First-principles data

Compound & Symmetry & Method & Remark & Energy of formation [eV/atom] \\
\hline
GdZn$_{2}$Ge$_{2}$ & I4/mmm & BEEF-vdW & doubtful: it includes the strain energy of another functional's geometry & -0.33 \\
PdCoSn & P4/nmm & SOGGA & - & -0.17 \\
Na2ScTiSe4 & P2/m & r2SCAN & - & -1.61 \\
AgCu$_{4}$NiSn$_{2}$ & Pmm2 & MACE-MPA-0 (machine-learned potential) & - & 0.01 \\
TiNiAgAl & F$\bar{4}$3m & PET-OMat-S (machine-learned potential) & - & -0.19 \\
Ca$_{3}$In$_{2}$As$_{4}$ & C2/m & PBEsol & - & -0.76 \\
WSeBr$_{2}$I$_{2}$ & P1 & LDA & doubtful: it includes the strain energy of another functional's geometry & -0.55 \\
CaAlSbS & R3m & PET-OMat-S (machine-learned potential) & - & -0.98 \\